Calculated properties

monoclinic ordered Hf0.6Zr0.4N in C2/m, no. 12 by GGA-PBEsol → N(E) within ~0.4 eV of E_F 0.306 states/eV per atom